ordered Mg0.5Zn0.5Se (P-4m2), Mn_{Zn} defect, alloy with ordered site occupancies by DD-RSH-CAM (remark: this charge state isn't settled) => shortest Mn–Se bond length, q = +1 2.54 Å, Mn off-site displacement, q = +1 0.02 Å, shortest Mn–Se bond length, q = 0 2.56 Å, Mn off-site displacement, q = 0 0.00 Å
bare anatase TiO2(101), F atom (bonded to Ti of the surface; F-surface Ti 1.75 Å) of reacted XeF2 (split into Xe (with no bond to the surface) and 2 × F (on Ti)), coverage 0.86 per nm² by PBEsol ΔSCF on r2SCAN+rVV10 geometries (remark: not checked against measurements; other products may be lower) => F 1s binding energy minus that of F bonded to Xe in gaseous XeF2 -1.75 eV